{"compound": "*RuO4 → *RuO3 + *O on Ru(0001) predosed with silicon to 11.8 atoms nm⁻²", "system": "1.02 nm² surface supercell", "method": "harmonic transition-state theory on rev-vdW-DF2", "remark": "this method missed its lab check on clean surfaces' barriers; it may split as it lands; the layer has a lower arrangement that the search missed; the barrier may be too high, as the path starts above the reactants' lowest state; the saddle has no imaginary mode on a rigid slab; the surface itself rearranges; the layer rearranges into a lower form than its reference; may be too fast, as any rise to the separated fragments isn't counted", "lg(k_fwd/s⁻¹) at 200 °C": 9.1, "lg(k_fwd/s⁻¹) at 300 °C": 9.8, "lg(k_fwd/s⁻¹) at 400 °C": 10.3}
{"compound": "CH3N(CH3)NH* → N(CH3)2* + NH* on the N-terminated ε-TaN(10-11) surface", "method": "harmonic transition-state theory on r²SCAN+rVV10//rev-vdW-DF2", "remark": "the same calculation in rev-vdW-DF2 missed its lab check on barriers", "lg(k_fwd/s⁻¹) at 200 °C": 10.2, "lg(k_fwd/s⁻¹) at 300 °C": 10.9, "lg(k_fwd/s⁻¹) at 400 °C": 11.3, "300 °C reverse rate constant per site at unit coverages, log10(k/s⁻¹)": -13.3}
{"compound": "the reaction HCHO* → CH2* + O* on Mo(321)", "method": "harmonic transition-state theory on optB88-vdW//rev-vdW-DF2", "remark": "the same calculation in rev-vdW-DF2 missed its lab check on barriers", "lg(k_fwd/s⁻¹) at 200 °C": 10.9, "lg(k_fwd/s⁻¹) at 300 °C": 11.3, "lg(k_fwd/s⁻¹) at 400 °C": 11.6, "300 °C reverse rate constant per site at unit coverages, log10(k/s⁻¹)": -1.3, "log10 of the reaction probability per incident gas molecule at 300 °C": 0.0}
{"compound": "the reaction cyclo[C(CH2CH3)CH2CH2CHCH]* → EtCpH* + H* on Ir(111)", "system": "EtCpH: 1-ethylcyclopentadiene", "method": "harmonic transition-state theory on rev-vdW-DF2", "remark": "this method missed its lab check on barriers", "lg(k_fwd/s⁻¹) at 200 °C": 10.1, "lg(k_fwd/s⁻¹) at 300 °C": 10.6, "lg(k_fwd/s⁻¹) at 400 °C": 10.9, "300 °C reverse rate constant per site at unit coverages, log10(k/s⁻¹)": 5.8}
{"compound": "the reaction SiI2CH3* → CH3* + SiI2* on Si-terminated Mo3Si(110)", "method": "harmonic transition-state theory on optB88-vdW//rev-vdW-DF2", "remark": "the same calculation in rev-vdW-DF2 missed its lab check on barriers", "lg(k_fwd/s⁻¹) at 200 °C": -3.2, "lg(k_fwd/s⁻¹) at 300 °C": -0.5, "lg(k_fwd/s⁻¹) at 400 °C": 1.5, "300 °C reverse rate constant per site at unit coverages, log10(k/s⁻¹)": 1.8}
{"compound": "the reaction CH3CH2CH2CH* → CH3CH2CH2C* + H* on Rh(111)", "method": "harmonic transition-state theory on optB88-vdW//rev-vdW-DF2", "remark": "the same calculation in rev-vdW-DF2 missed its lab check on barriers", "lg(k_fwd/s⁻¹) at 200 °C": 12.9, "lg(k_fwd/s⁻¹) at 300 °C": 12.9, "lg(k_fwd/s⁻¹) at 400 °C": 12.9, "300 °C reverse rate constant per site at unit coverages, log10(k/s⁻¹)": 5.9}
{"compound": "Mo(NH)Br4* → MoBr4* + NH* on the Mo/N-terminated β-Mo2N(001) surface", "method": "harmonic transition-state theory on RPBE//rev-vdW-DF2", "remark": "further bonds break past the saddle", "lg(k_fwd/s⁻¹) at 200 °C": 0.1, "lg(k_fwd/s⁻¹) at 300 °C": 2.6, "lg(k_fwd/s⁻¹) at 400 °C": 4.3, "300 °C reverse rate constant per site at unit coverages, log10(k/s⁻¹)": -1.4}
{"compound": "the reaction Al(N(CH3)2)2(CH3)* → Al(N(CH3)2)2* + CH3* on Al-terminated Al3Ta(110)", "method": "harmonic transition-state theory on optB88-vdW//rev-vdW-DF2", "remark": "the same calculation in rev-vdW-DF2 missed its lab check on barriers", "lg(k_fwd/s⁻¹) at 200 °C": 1.3, "lg(k_fwd/s⁻¹) at 300 °C": 3.4, "lg(k_fwd/s⁻¹) at 400 °C": 4.9, "300 °C reverse rate constant per site at unit coverages, log10(k/s⁻¹)": 7.3, "log10 of the reaction probability per incident gas molecule at 300 °C": 0.0}